Calculated properties

AlO6RuSr2 in Fm-3m, +2% biaxial strain in the (001) plane, other dimensions held / DFT-LDA (remark: not the ground state) / near-Fermi-level density of states (DOS, window half-width ≈ 0.2 eV): 0.520 states/eV per atom / spin polarization P close to the Fermi level: -2.62 % / largest atomic spin magnetic moment: 1.028 μ_B
FeNi3 in I4/mmm / GGA-PBEsol / magnetic moment per atom: 1.15 Bohr magnetons per atom [lab value: FeNi3 (Cu3Au type, Pm-3m): saturation moment per atom = 1.2 μB (0 K, ordered state)]
Sn3Ge2Pb7 in P3m1 / r²SCAN / theoretical density: 7.303 g/cm³ / mean nearest-neighbour distance: 2.828 Å / lattice constant a: 4.689 Å / c lattice constant: 23.30 Å / ⟨d⟩ from the Pb site to its 4 NNs: 2.913 Å
Ni2In-type FeGeMn in P6_3/mmc / rSCAN (remark: doubtful: it includes the strain energy of another functional's geometry) / E_form: -0.03 eV/atom